With HSE06 hybrid DFT, we obtain for Pb4Sn2S2TeSe3 in Cm an effective mass of electrons of 0.15 m_0. With WC, we obtain for Ag4Ge2S4TeSe in Cm an effective mass of electrons of 0.09 m_0. With r²SCAN+D3(BJ), we obtain for a 2D sheet of As2OS2 in P1 (2 monolayers) an effective mass of electrons of 1.42 m_0. With GGA-PBEsol, we obtain for AuHgS in C2/m an effective mass of electrons of 0.18 m_0. With r2SCAN meta-GGA, we obtain for KNaAuAsO4 in I-4 an effective mass of electrons of 0.45 m_0. With HSE06 hybrid DFT, we obtain for Na3NbSe4 in I-43m an effective mass of electrons of 0.94 m_0. With PBEsol+D3, we obtain for BaSr3Sn2O8 in Amm2 an effective mass of electrons of 0.35 m_0. With HISS+SOC, we obtain for a 2D sheet of Li2TeCl6 in P-31m (layer count 1) an effective mass of electrons of 1.66 m_0. Calculations on a 2D sheet of Hf3S5Te in P31m (layer count 1) with mBEEF yield an effective mass of electrons of 0.44 m_0. With MS0, we obtain for Ag2Ga2SeTe3 in C2 an effective mass of electrons of 0.06 m_0. Calculations on AsP5 in Cm with r²SCAN-L yield an effective mass of electrons of 0.28 m_0. With DFT-LDA, we obtain for Rb2SrZn2Se4 in C2/m an effective mass of electrons of 0.19 m_0. With r2SCAN meta-GGA, we obtain for BaSrPbS4 in P21/m an effective mass of electrons of 0.57 m_0. Calculations on CsVCl6 in F-43m with GGA-PBEsol yield an effective mass of electrons of 2.25 m_0. Calculations on Cs2Mg2Zn6AsP5 in Fmm2 with mBJ yield an effective mass of electrons of 0.30 m_0. Calculations on a 2D sheet of Mo3S3SeTe2 in Cm (layer count 1) with DFT-LDA yield an effective mass of electrons of 0.68 m_0.